First-principles data

compound; symmetry; system; functional; remark; result
palladium phosphide sulfide; #198; (001) face, 11.6-Å-thick slab; rMS-RPBEl; -; electron affinity 4.93 eV
TiZr3N4; #2; -; r2SCAN+D3(BJ)-ATM; -; electronic density of states near the Fermi level (within about 0.4 eV) 0.374 states/eV per atom
Pd5Cu2Sb; Fmmm; Ga substituting for Sb, 1 in 4; PBEsol; -; electronic density of states near the Fermi level (within about 0.4 eV) 0.558 states/eV per atom
Ta4WCr; P4/mmm; (110) surface, 9.0 Å film; SevenNet-l3i5 (machine-learned potential); -; surface energy γ 2.22 J m⁻²
CsClF6; #148; neutral interstitial Li, 24-site supercell, all Δμ = 0 relative to the elemental phases; PBEsol+D3; doubtful: it includes the strain energy of another functional's geometry; ΔEf -3.34 eV
Ti3AuC; Pm-3m; O substituting for C, 1 in 8; PBEsol; doubtful; substitution energy E_sub -3.84 eV
Mo4TaS10; #8; freestanding sheet, N = 2 layers; r2SCAN+D3(BJ); -; "⟨dNN⟩ 2.404 Å; thickness t measured between outermost atomic centres 9.184 Å; average spacing between neighboring layers 6.046 Å"
SnZnCoRh; #216; (110) face, 6.4-Å-thick slab; HISS; doubtful; spin polarisation near the Fermi level 20.15 %
AlGaPd2Mg4; #187; (11-20) face, 8.8-Å-thick slab; BEEF-vdW; doubtful: it includes the strain energy of another functional's geometry; surface energy γ 1.05 J m⁻²
CuCaSb; #194; (11-20) face, 4.4-Å-thick slab; r2SCAN+SOC; -; surface energy γ 0.87 J m⁻²
HfNbSn; I4/mmm; (001) surface, 7.6 Å film; r2SCAN+rVV10; -; electronic density of states near the Fermi level (within about 0.2 eV) 0.573 states/eV per atom
AlSr; #63; neutral vacant Al site (4-fold site), supercell size: 32 atoms, chemical potential limit: Al-rich; r²SCAN; -; ΔEf 1.12 eV
Al2Se5; #12; freestanding sheet, N = 4 layers; HSE06+D3; doubtful; mh* (harmonic average over directions) 0.700 m_0
MnFe7; Cmmm; -; HSE12s; -; net magnetization 2.97 Bohr magnetons per atom
gamma-manganese dioxide; #12; (001) face, 10.5-Å-thick slab; SevenNet-0 (machine-learned potential); not the ground state; surface energy γ 0.55 J m⁻²
thallium tetracyanoborate; #15; substitutional Ge impurity at the C site, substituted fraction x = 1/16; DD-RSH-CAM; -; "computed width of the largest electronic gap close to EF 5.548 eV; computed electronic gap between occupied and empty levels 5.548 eV"
Zn4IrSc5; #123; -; BEEF-vdW; -; computed band gap Eg 0.00 eV
Fe5Si; #123; (101) face, 10.6-Å-thick slab; HSE06; -; net magnetization 2.32 Bohr magnetons per atom
ZnCe2BaS5; #140; -; B3LYP; doubtful; computed width of the largest electronic gap close to EF 1.990 eV
GaCu2BaS4; #121; -; PBEsol; -; B0 67 GPa
HgAg2SiSeTe3; #8; (010) face, 13.1-Å-thick slab; PBEsol; -; electron affinity 4.67 eV
Sb3AsS6; #26; freestanding sheet, N = 2 layers; HISS; -; computed band gap Eg 1.62 eV
Ga4NPAs2; #38; neutral vacant Ga site (next to 2 N), 32-atom supercell; PBEsol; -; electronic density of states near the Fermi level (within about 0.4 eV) 0.295 states/eV per atom
Zn2In2S5; R3m; sheet, 1 layer; r2SCAN+SOC; doubtful; E_vac − EF 3.58 eV
Nb5Ta2; #166; (0001) face, 13.3-Å-thick slab; mBEEF; -; E_vac − EF 3.85 eV
rock-salt InAs; Fm-3m; Sb substituting for In, 1 in 27; r²SCAN; doubtful; electronic density of states near the Fermi level (within about 0.4 eV) 0.402 states/eV per atom
eulytine (bismuth orthosilicate); -; substitutional Li impurity at the Bi site, substituted fraction x = 1/8; HISS; -; computed electronic gap between occupied and empty levels 2.942 eV
Ta2HfC2; #71; -; PET-OMAD-S (machine-learned potential); -; lowest zone-center optical phonon frequency (negative if imaginary) 140.9 cm^-1
Mg2GeSiO6; P21/c; (010) surface, 10.1 Å film; HSE06; -; surface energy γ 1.39 J m⁻²
vanadyl dibromide; #71; freestanding sheet, N = 2 layers; r2SCAN+rVV10; -; highest spin magnetic moment among all atomic sites 0.905 μB
TiRb2F5; #71; (010) face, 6.3-Å-thick slab; PBEsol; -; net magnetization 0.12 Bohr magnetons per atom
ZrY2As3; #139; (110) face, 5.6-Å-thick slab; HSEsol; -; electronic density of states near the Fermi level (within about 0.2 eV) 0.226 states/eV per atom